Compound & Symmetry & Functional & Remark & Result \\
\hline
Zr$_6$InSb$_2$ & P-62m, hexagonal & r2SCAN & - & wavelength (dip in reflectance) 480 nm; reflectance (dip in reflectance) 41 % \\
RbLuTe4 & P4/nbm & r2SCAN+rVV10 & - & field gradient Vzz (Rb) -1.86 ×10²¹ V/m²; field gradient's asymmetry (Rb) 0.00; quadrupole coupling size (Rb) 6.01 MHz; highest NQR line (Rb) 3.01 MHz; field gradient Vzz (Lu) 4.77 ×10²¹ V/m²; field gradient's asymmetry (Lu) 0.00 \\
Sc$_2$GaGe$_2$ & P4/mbm, tetragonal & r2SCAN & - & states at the Fermi level per eV per atom of its element (Sc 3d) 0.61; states at the Fermi level per eV per atom of its element (Ga 4s) 0.27; states at the Fermi level per eV per atom of its element (Ga 4p) 0.18; states at the Fermi level per eV per atom of its element (Ge 4s) 0.063; states at the Fermi level per eV per atom of its element (Ge 4p) 0.20 \\
GdRu$_2$ & P6$_3$/mmc, hexagonal & r2SCAN & - & permittivity at 633 nm (ε1) -3.2; permittivity at 633 nm (ε2) 32 \\
In5SnSb3Te & P1 & r2SCAN+rVV10 & - & nearest neighbours (In–Sn) 2.77 Å; nearest neighbours (In–Sb) 2.82 Å; nearest neighbours (In–Te) 2.92 Å \\
LaNiAl$_3$ & Pnma, orthorhombic & r2SCAN & - & interband ε2 (3 eV) 16; interband ε2 (5 eV) 8.9 \\
BaLa$_5$P$_6$ & C2/m, monoclinic & r2SCAN+rVV10 & - & nearest neighbours (La–P) 2.93 Å; nearest neighbours (Ba–P) 3.19 Å \\
Ni5GeSb & P4/mmm & r2SCAN & metallic, and in good metals electrons carry most of the heat & bulk over shear modulus 2.71; longitudinal sound speed 5.36 km/s; transverse sound speed 2.67 km/s; mean sound speed 2.99 km/s; Debye temperature 379 K; minimum lattice thermal conductivity 1.1 W/(m K) \\